First-principles data

formula	space group	system	method	remark	result
monoclinic zirconium(IV) oxide	-	Hf–Ge complex (Hf_Zr–Ge_Zr), charge +1, spin 1/2, about C1 symmetry, nucleus: O with 1 Ge at 1.92 Å, 1 Hf at 2.26 Å and 2 Zr at 2.28 to 2.79 Å, 2.46 Å from the atom with the most spin	DFT-HSE06	-	principal ¹⁷O hyperfine value (smallest in size) 0.08 MHz; principal ¹⁷O hyperfine value (middle in size) -0.21 MHz; principal ¹⁷O hyperfine value (largest in size) -51.4 MHz; core-polarization part of the isotropic ¹⁷O hyperfine coupling 14.6 MHz
Y_Al point defect close to the interface of amorphous Al2O3 on amorphous InGaZnO4	-	0.5 Å into the amorphous InGaZnO4 from interface 2, at a site bonded to 4 O	DFT-HSE06	one site in one model; shallow levels aren't counted; includes a wider rearrangement of the stack	stable charge across the gap of amorphous InGaZnO4 0.00 e
p(2×2) asymmetric-dimer reconstruction of clean Ge(100)	-	surface Ge atom (bonded to 3 Ge, and to Zr of the adsorbate; 0.4 Å below the adsorbate-free surface's top heavy atom) beside the adsorbed product of the step ZrCp(NMe2)3 → Zr(C5H5)(NMe2)2* + NMe2*, coverage 0.78 per nm²	r2SCAN on r2SCAN+rVV10 geometries	the product may have lower forms	Bader charge of Ge (ground state) -0.31 e; Bader charge of Ge (with the core hole, counting its charge) -0.58 e
amorphous In-Ga-Zn oxide (In:Ga:Zn = 3:1:2)	-	In atom (bonded to 6 O; 2.93 Å from the defect) at interstitial H (charge +1; as a hydroxyl; nearest metals Ga at 2.3 Å, In at 2.7 Å, In at 2.7 Å, In at 2.9 Å and In at 2.9 Å)	LAK on r2SCAN geometries	such values missed their lab check, which had only other elements; a learned potential made the glass; includes a lasting rearrangement of the glass	quadrupole coupling C_Q of ¹¹⁵In -201 MHz
P-4m2 phase of InAlP2 in which beryllium substitutes for 12.5% of the aluminum atoms (1.4×10²¹ dopants per cm³)	-	ordered alloy, periodic array of neutral dopants, at the undoped r2SCAN lattice, no spin-orbit coupling	HSE06 on r2SCAN geometries	this method missed its lab check	calculated change in the band gap (undoped host with as many holes in jellium) 0.011 eV; optical effective mass (undoped host with as many holes in jellium) 0.664 m_e; unscreened plasma energy (undoped host with as many holes in jellium) 1.68 eV
a free-standing (210) film of 8 cation layers cut from antipolar orthorhombic (Pbca) HfO2	-	indexed on a 10.0 × 5.2 × 5.0 Å cell, with 6 H2O taken up on each face per 73 Å² cell	PBEsol on r2SCAN+rVV10 geometries	not checked against measurements	energy relative to the bulk monoclinic (P21/c) phase and free H2O at 0 K -72.4 meV per cation; energy of the crystal that it was cut from relative to the bulk monoclinic (P21/c) phase 42.3 meV per cation
β-Si3N4(0001) with 6.0 NH2 and 6.0 NH per nm²	-	C atom (in C4H13N2Si; bonded to 3 H and C; one of 2 alike) of the adsorbed product of the step N-SiH2(NEt2)* + NH2 → N-SiH(NH2)(NEt2)* + H (earlier: SiH2(NEt2)2 binds at N-H and loses NEt2 as HNEt2), coverage 0.67 per nm²	HSE06 ΔSCF on r2SCAN+rVV10 geometries	its lab check passed, but had no case like this; the product may have lower forms	core-level C 1s binding energy (from the vacuum level of the adsorbate-free surface, calibrated to one measured line) 289.25 eV
molybdenum	Im-3m, cubic	Ta_Mo + C_i defect complex, 108-site supercell, 3.53 Å apart, sharing 2 host neighbours, C beside 6 Mo	PBEsol on rescaled r2SCAN geometries	not checked against measurements	binding energy (positive if they attract) 0.048 eV
pristine Si(001)(2×1)	-	band of the wag of AsH2 bonded to Si (one mode per cell) at the reacting site after the step AsH3(g) → AsH2* + H* (at the two atoms of one dimer (bare Si and bare Ge)), 2.4 nm² cell	r2SCAN+rVV10	not checked against measurements; the product may have lower forms	infrared intensity (per cell, field normal to the surface) 4.9 km/mol
the reaction Co(CH2CHCH2)(CO)3* → Co(CO)3* + CH2CHCH2* on Si-terminated CoSi2(111) precovered with 6.1 I per nm²	-	1.49 nm² cell	harmonic transition-state theory on RPBE//rev-vdW-DF2	the barrier may be far too high, as the path may not begin at the reactant's lowest pose; the layer rearranges into a higher form than its reference, and a lower one may exist; the search may have missed a lower arrangement of the layer; a lower path may have been missed; may be too fast, as any rise to the separated fragments isn't counted; the reactant is unbound in this method, so this means little	log10 of the forward rate constant in s⁻¹ (200 °C) -23.9; log10 of the forward rate constant in s⁻¹ (300 °C) -17.7; log10 of the forward rate constant in s⁻¹ (400 °C) -13.4
reaction Ni(tmeda)(C2H5)Cl* → Ni(tmeda)Cl* + C2H5* on Al-terminated Ni2Al3(10-11)	-	tmeda: tetramethylethylenediamine	harmonic transition-state theory on rev-vdW-DF2	this method missed its lab check on barriers; a bond is so stretched that an adsorbate may be little more than its pieces; a pose with a barely broken bond is lower	log10 of the forward rate constant in s⁻¹ (200 °C) 9.7; log10 of the forward rate constant in s⁻¹ (300 °C) 10.2; log10 of the forward rate constant in s⁻¹ (400 °C) 10.6
α-cristobalite SiO2(101) with 4.9 Q3 silanols (single Si-OH) per nm²	-	reaction O-Fe(iPr-amd)* + NH3 → O-Fe(NH2)* + HiPr-amd (co-reactant's ligand exchange; following O-H* + Fe(iPr-amd)2 → O-Fe(iPr-amd)* + HiPr-amd; the grafted Fe is bonded to one O and one OH of the surface; iPr-amd = N,N'-diisopropylacetamidinato), 1.63 nm² cell	r2SCAN+rVV10	not checked against measurements	adsorption energy before reaction (negative if bound) -0.93 eV; reaction energy (from the separated reactants to the separated products) 1.08 eV; reaction energy (from the separated reactants to the separated products, at the best site found) 0.78 eV; reaction energy (from the separated reactants to the adsorbed products, before desorption) -0.33 eV; desorption energy of the gaseous product 1.41 eV
gallium zinc oxide (amorphous, 1 Ga per 5 Zn)	-	O atom (bonded to 1 Ga and 3 Zn; 3.81 Å from the defect) at interstitial H (charge +1; as a hydroxyl; nearest metals Zn at 2.5 Å, Ga at 2.5 Å, Zn at 2.5 Å, Zn at 2.6 Å and Zn at 2.7 Å)	DFT-r2SCAN	not checked against measurements; a learned potential made the glass; without the cell's charged background, about 0.2 eV higher per unit of positive charge; with the core hole its sign may differ	initial-state O 1s binding-energy shift (relative to its element's mean in the defect-free film) 0.54 eV; initial-state O 1s binding-energy shift (relative to the same atom without the defect) 0.30 eV
elementary step CH2C(O)CHC(CH2)O* + O* → CH2C(O)CHC(CH)O* + OH* on Ir(100)	-	-	RPBE//rev-vdW-DF2	not checked against measurements	reaction energy (each species adsorbed separately) -0.15 eV
W on Zn's site near the interface of amorphous Al2O3 on amorphous InGaZn4O7	-	0.0 Å into the amorphous Al2O3 from interface 1	DFT-r2SCAN	one site in one model; shallow levels aren't counted	stable charge with the Fermi level at the VBM of amorphous InGaZn4O7 4 e; stable charge with the Fermi level at the CBM of amorphous InGaZn4O7 3 e
Ti2CN	I41/amd, tetragonal	V_N–O complex	PBEsol on rescaled r2SCAN geometries	not checked against measurements; the lowest interstitial has a host atom off its site, which may take a high barrier to reach; in the undisturbed crystal it would dissolve less, bind to vacancies much more strongly and perhaps move faster	log10 of the vacancies per host atom needed to trap half of the O (100 °C) -67.4; log10 of the vacancies per host atom needed to trap half of the O (400 °C) -37.3; log10 of the vacancies per host atom needed to trap half of the O (800 °C) -23.3
one Sr atom on free-standing monolayer 1T-TiS2 with one S vacancy in the upper face	-	at the transition state for passing through	r2SCAN+rVV10	-	height above the sheet's mid-plane -1.25 Å; Bader charge of Sr 1.51 e; Hirshfeld moment of Sr 0.01 μB; net spin moment 3.99 μB; shortest Sr-S distance 2.66 Å; shortest Sr-Ti distance 3.50 Å
Si–O bond cleavage in the low-k organosilicate cluster model Si(CH3)(OH)2–OSi(OH)3 by two HF molecules in aqueous solution	-	3 further explicit waters, etchant at 1 mol/L, its parts already together, associative path	PBE0-D3(BJ)/SMD//B3LYP-D4	this method missed its lab check	Gibbs energy barrier at 25 °C (largest rise from the reactants or any minimum reached first) 68.7 kJ/mol; log10 of the Eyring rate per bond in s⁻¹ (25 °C, 1 mol/L of preassociated etchant) 0.8
HfF4(100) with one added HfF4 unit	-	reaction HfH* + F* + SiH4(g) → HfH2* + SiH3F(g) at the added Hf atom (originally bonded to 6 F), 1.52 nm² cell	HSE06-D3(BJ)//r2SCAN+rVV10	not checked against measurements	reaction energy of the ligand's uptake 0.95 eV
NH3-promoted aqueous hydrolysis of the Si-Si bond of SiHF2-SiH3 (Si cluster model)	-	3 further explicit waters, etchant at 1 mol/L, associative path	ωB97M-V/C-PCM//B3LYP-D4	this method missed its lab check	Gibbs energy of the reactant complex relative to the separated reactants (25 °C) 27.2 kJ/mol; Gibbs energy of the first transition state relative to the separated reactants (Si-O forms and 2 H transfers, 25 °C) 30.4 kJ/mol; Gibbs energy of the first intermediate relative to the separated reactants (adduct, 25 °C) -16.8 kJ/mol; Gibbs energy of the second transition state relative to the separated reactants (Si-Si breaks, 25 °C) 34.5 kJ/mol; Gibbs energy of the second intermediate relative to the separated reactants (with the bond broken and a new group on the center, 25 °C) 21.4 kJ/mol; Gibbs energy of the third transition state relative to the separated reactants (2 H transfers, 25 °C) 25.4 kJ/mol
(Mg, Hf)-codoped w-AlN with Mg on 8.33% and Hf on 8.33% of cation sites	-	(0001) film at -3% biaxial strain, one quasi-random Al40Mg4Hf4N48 cell, uniform polarization reversal through the layered hexagonal structure	r2SCAN+rVV10	this method missed its lab check; real films switch at far lower fields	intrinsic coercive field from the path's steepest slope (forward) 44.5 MV/cm; intrinsic coercive field from the path's steepest slope (backward) 43.6 MV/cm
gaseous PdI	-	name: palladium monoiodide	binary-encounter-Bethe (BEB) theory on G0W0 levels//ωB97X-D3(BJ)	not checked against measurements	electron-impact ionization rate coefficient (Maxwellian electrons, kT = 2 eV) 8.9e-16 m³/s; electron-impact ionization rate coefficient (Maxwellian electrons, kT = 3 eV) 5.6e-15 m³/s; electron-impact ionization rate coefficient (Maxwellian electrons, kT = 5 eV) 2.8e-14 m³/s; electron-impact ionization rate coefficient (Maxwellian electrons, kT = 10 eV) 1.1e-13 m³/s
aqueous HF2⁻ etch step that cleaves the Si-H bond of SiH2(NH2)-H (a cluster representing H-rich nitride or polysilazane)	-	3 further explicit waters, etchant at 1 mol/L, associative path	PBE0-D3(BJ)/SMD//B3LYP-D4	this method missed its lab check; probably overstates the barrier, as another protonated group would leave first	Gibbs energy barrier at 25 °C (largest rise from the reactants or any minimum reached first) 63.9 kJ/mol; log10 of the Eyring rate per bond in s⁻¹ (25 °C, 1 mol/L of etchant) 1.6
indium gallium oxide (amorphous, 1 In per 1 Ga)	-	In atom (bonded to 6 O; to 7 O without the defect; 2.21 Å from the defect) at an O vacancy (charge 0; the missing O was bonded to 2 In and 2 Ga; nearest metals Ga at 1.3 Å, In at 1.9 Å, In at 2.2 Å, Ga at 2.6 Å and Ga at 3.6 Å)	HSE06 on r2SCAN geometries	such values missed their lab check, which had only other elements; a learned potential made the glass	quadrupole coupling C_Q of ¹¹⁵In -73 MHz
α-Al2O3	R-3c	Ga on Al's site next to Si on Al's site, charge -1, atom: Si with 6 O at 1.79 to 1.86 Å, part of the defect	PBEsol ΔSCF on r2SCAN geometries	such values missed their lab check; the frozen core may make Si's shifts 10 to 20% too large	core-level Si 2p binding-energy shift (relative to Si on Al's site at charge +1) -1.07 eV
adsorbate-free Rh(111)	-	band of the bend of NH bonded to N and two Rh (the lower in wavenumber of 2 such; one mode per cell) at the reacting site after the step N2H4 → NHNH2* + H* (N2H4 dissociates at a bond to H), 1.0 nm² cell	r2SCAN+rVV10	the product may have lower forms	share of the named motion in the band 69 %
bare Al(111)	-	surface Al atom (bonded to 9 Al, and to W of the adsorbate; level with the adsorbate-free surface's top heavy atom; one of 2 alike) beside the adsorbed product of the step WCl5 → WCl4* + Cl*, coverage 0.91 per nm²	r2SCAN on r2SCAN+rVV10 geometries	the product may have lower forms	Bader charge of Al (ground state) 0.60 e; Bader charge of Al (with the core hole, counting its charge) -1.25 e
amorphous InGaZnO4 slab bearing 6.9 OH per square nanometer of surface	-	band of the O-H stretch of OH bonded to Ga and In (2 modes per cell) at the reacting site before the step O-H* + O-AlCl2* → (O)2AlCl* + HCl (earlier: AlCl3 monomer binds at O-H and loses Cl as HCl), 1.2 nm² cell	DFT-PBEsol	not checked against measurements; one small patch, and a learned potential made the glass; other bonds also changed, which the equation doesn't show	infrared intensity (per cell, field normal to the surface) 37 km/mol
Ti2AlC	P63/mmc	Bi on Ti's site	DFT-r2SCAN	not checked against measurements	solution energy (against bulk Bi and bulk Ti) 5.01 eV
wurtzite GaN	P63mc	F on N's site next to F on N's site, charge +1, spin 1/2, about C1 symmetry, nucleus: Ga with 3 N at 1.97 to 1.99 Å and 1 Ga at 2.51 Å, 3.13 Å from the atom with the most spin	DFT-HSE06	this charge is never the stable one	net spin on the atom (in its Voronoi cell) 0.050 electrons; net s spin on the atom (in its PAW sphere) 0.004 electrons; net p spin on the atom (in its PAW sphere) 0.011 electrons; net d spin on the atom (in its PAW sphere) 0.016 electrons
dissociation of adsorbed SiCl4 into adsorbed SiCl3 and Cl on Co/Si-terminated CoSi(100) with 20.5 preadsorbed Co atoms per nm²	-	1.17 nm² cell	rev-vdW-DF2	further bonds break past the saddle	Si-Cl distance in the transition state (breaking bond) 2.12 Å; magnitude of the transition state's imaginary frequency (rigid slab) 118 cm-1; net Bader charge on the adsorbate in the transition state -0.18 e; zero-point correction to the forward barrier -0.02 eV
SiH2(NHtBu)2 adsorbed on fluorinated bixbyite In2O3(111), with 3.4 bridging F per nm²	-	coverage 0.56 per nm², intact	r2SCAN+rVV10	at best metastable, as a reacted form is lower in r2SCAN+rVV10	net Bader charge on the adsorbate 0.38 e; vacuum level shift on adsorption -0.64 eV